Computed values

Mo2RhPt (Pmm2), -1.6% biaxial strain in the (100) plane by DFT-PBEsol → volume 14 Å³ per atom
ordered Cd0.75Hg0.25Se (P3m1, No. 156) by DFT-r2SCAN (remark: without LO-TO splitting) → highest zone-center phonon 193 cm⁻¹
ordered Hf0.5Zr0.5O2 (I4_1/a, No. 88), +1.6% strain along [001], no Poisson relaxation by DFT-PBE → energy relative to the unstrained cell 2.061 meV/atom, uniaxial stress, positive in tension 3.814 GPa
ordered Al0.5Ga0.5N (R-3m, No. 166), using the ScGaN2 cell parameters by DFT-PBEsol → calculated smallest direct gap 1.503 eV